compound & symmetry & theory & remark & formation energy [eV per atom] \\
\hline
CoCuSn4 intermetallic & P4/mmm, No. 123 & mBEEF & - & -0.06 \\
CaRuAs (calcium ruthenium arsenide) & P-6m2, No. 187 & DFT-HSE06 & doubtful: it includes the strain energy of another functional's geometry & -0.52 \\
LiTlS (lithium thallium sulfide) & P4/nmm, No. 129 & r2SCAN+rVV10 & - & -0.98 \\
B2 Ge1 Mg1 O6 & R-3, No. 148 & MACE-MPA-0 (machine-learned potential) & - & -2.44 \\
BaRhCoP2 (barium rhodium cobalt phosphide) & I-4m2, No. 119 & DFT-HSE06 & - & -0.87 \\
CsTaF3 (cesium tantalum fluoride) & Pm-3m, No. 221 & DFT-PBEsol & - & -1.83 \\
MnIr5 intermetallic & Cmmm, No. 65 & MACE-MPA-0 (machine-learned potential) & - & -0.11 \\
ordered Sn0.5Ge0.5S0.25Se0.75 & R3m, No. 160 & DFT-PBEsol & doubtful: it relaxed to a cell whose proportions differ from the given one's by over 8% & -0.34 \\
Al2Pd3Zn & P4/mmm & DFT-HSE06 & - & -0.95 \\
YN2 (yttrium nitride) & C2/c, No. 15 & r2SCAN+SOC & - & -0.98 \\
CrRh4 intermetallic & I4/m, No. 87 & r2SCAN+rVV10 & doubtful: it includes the strain energy of another functional's geometry & -0.08 \\
BaTa2O6 & C2/m & rVV10 & doubtful: it includes the strain energy of another functional's geometry & -3.16 \\
Au3Ag intermetallic & Pmm2, No. 25 & DFT-PBEsol & - & -0.03 \\
ordered Mg0.5Zn0.5Al2O4 & R3m, No. 160 & r2SCAN+D3(BJ)-ATM & - & -3.06 \\
layered LiRhO2 & - & LAK & - & -1.58 \\
ordered PbS0.25Se0.25Te0.5 & Pmm2, No. 25 & DFT-PBEsol & - & -0.44 \\
O4 Pb1 Si1 & I-4, No. 82 & DFT-PBEsol & - & -1.65 \\
Ti2Rh & I4/mmm & PET-OMAD-S (machine-learned potential) & - & -0.63 \\
Nb5VAl2 intermetallic & I4/mmm, No. 139 & DFT-r2SCAN & - & -0.17 \\
Cu2 Ge1 Hg1 S2 Te2 & C2, No. 5 & DFT-HSE06 & - & -0.30 \\
HgZnSe2 & Pna21 & DFT-r2SCAN & - & -0.54 \\
BaPdTe & F-43m & PET-OMat-S (machine-learned potential) & - & -0.99 \\
BaMg2PtSi (barium magnesium platinum silicide) & I4mm, No. 107 & DFT-HSE06 & - & -0.62 \\
Ag1 As1 Na2 Te4 & I-4, No. 82 & BEEF-vdW & - & -0.30 \\
Y2HfN3 (yttrium hafnium nitride) & P-3m1, No. 164 & r2SCAN+SOC & - & -1.98 \\
ordered Cd0.2Hg0.6Zn0.2S & R3m, No. 160 & rVV10 & doubtful: it includes the strain energy of another functional's geometry & -0.42 \\
VIrRh & P63/mmc & mBEEF & - & -0.47 \\
TiWCAs & P-6m2 & optB88-vdW & - & -0.52 \\
C1 Si1 Sn1 Ti1 & R3m, No. 160 & TM & - & 0.50 \\
CsZnInCl6 & P312 & PET-OMAD-S (machine-learned potential) & - & -1.38 \\
Ca2CuPtN (calcium copper platinum nitride) & P4/mmm, No. 123 & DFT-r2SCAN & - & -0.72 \\
Pd5GaP & P4/mmm & r2SCAN+rVV10+SOC & - & -0.59 \\